First-principles data

PET-OMat-S (machine-learned potential) run on ZrNbC₂ (space group P-6m2) finished: heat of formation = -0.14 eV per atom
DFT-LDA run on Cs₂HgI₄ (caesium tetraiodomercurate) (space group P2₁) (remark: doubtful: it includes the strain energy of another functional's geometry) finished: heat of formation = -1.36 eV per atom
DFT-LDA run on Mo2S3Te (space group P3m1) (remark: doubtful: it includes the strain energy of another functional's geometry) finished: heat of formation = -0.85 eV per atom
PBE+D3 run on PbGeCS (space group P3m1) finished: heat of formation = 0.46 eV per atom
PBE+rVV10L run on ordered Hf₀.₅Ti₀.₅S₁.₇₅Se₀.₂₅ (space group Cm) (remark: doubtful: it includes the strain energy of another functional's geometry) finished: heat of formation = -1.44 eV per atom
DFT (PBE) run on BaSb₂ (space group Pa-3) finished: heat of formation = -0.25 eV per atom
SevenNet-0 (machine-learned potential) run on Ba₂PbTiO₆ (space group P4mm) finished: heat of formation = -2.43 eV per atom
r²SCAN+rVV10 run on Hf₂WSiO₈ (space group R3m) (remark: doubtful: it includes the strain energy of another functional's geometry) finished: heat of formation = -2.76 eV per atom
PBE+U run on Rb₂FeV₂O₇ (space group P-42₁m) finished: heat of formation = -2.31 eV per atom
DFT (PBE) run on ordered PbS₀.₅Se₀.₂₅Te₀.₂₅ (space group I-4m2) finished: heat of formation = -0.48 eV per atom
revPBE run on ordered InAs₀.₅P₀.₅ (space group P-4m2) finished: heat of formation = -0.25 eV per atom
optB88-vdW run on RhCu3Al8 (space group C2) (remark: doubtful: it includes the strain energy of another functional's geometry) finished: heat of formation = -0.32 eV per atom